Calculated properties

Compound & Symmetry & System & Method & Result \\
\hline
(001) Nb$_{2}$Ni$_{7}$ surface & C2/m & ISPIN = 1 & DFT (r2SCAN) & γ$_{surf}$ 2.57 J/m² \\
Ni$_{2}$V$_{2}$O$_{7}$ & P2$_{1}$/c & - & DFT (r2SCAN) & calculated band gap E$_{g}$ 2.02 eV \\
alpha-B & - & - & DFT (r2SCAN) & magnetization M 0.00 μB per atom \\
Cu3PSe4 & Pmn21 & interstitial O & r2SCAN, against HSE06's band edges & acceptor ionization energy ΔE$_{A}$ from the valence band edge 0.67 eV; depth of the deepest CTL from the closest band edge 0.40 eV \\